First-principles data

mohite (dicopper tin trisulfide) (space group Cc, no. 9), (010)-oriented surface | r2SCAN meta-GGA | surface energy 0.44 J/m2
Cu3HfTe4 (space group P-43m), (100) surface, another cut | r2SCAN meta-GGA | surface energy 0.39 J/m2
MgAuIn (space group F-43m), (210) surface | r2SCAN meta-GGA | surface energy 0.91 J/m2
Cd4Se6Si (space group Cc, no. 9), (11-2)-oriented surface | r2SCAN+rVV10 | surface energy 0.51 J/m2
Ag2CuAsO4 (space group P1), (1-10) surface | r2SCAN meta-GGA | surface energy 0.48 J/m2
Ca2ZnAs2 (space group Cmc21), (011) surface | r2SCAN meta-GGA (remark: may be polar) | surface energy 0.83 J/m2
TiTaMo (space group C2/m), (31-1) surface | r2SCAN+rVV10 | surface energy 2.97 J/m2
Ir2O6Sr (space group Pnma, no. 62), (301)-oriented surface | r2SCAN meta-GGA | surface energy 1.12 J/m2